Computed values

W2CoB2 [Immm], (100) surface, 4.7 Å film by DFT-PBEsol -> density of states N(E) averaged over approximately E_F ± 0.2 eV 0.841 states/eV per atom
NiSi [Pmmn], (001) surface, 9.4 Å film by DFT-PBE -> density of states N(E) averaged over approximately E_F ± 0.2 eV 0.452 states/eV per atom
Rh2CdSn [Fm-3m], (110) surface, 9.0 Å film by DFT-PBE (remark: doubtful) -> density of states N(E) averaged over approximately E_F ± 0.2 eV 0.474 states/eV per atom
BaLaBi [Imm2] by DFT-PBE -> density of states N(E) averaged over approximately E_F ± 0.2 eV 1.429 states/eV per atom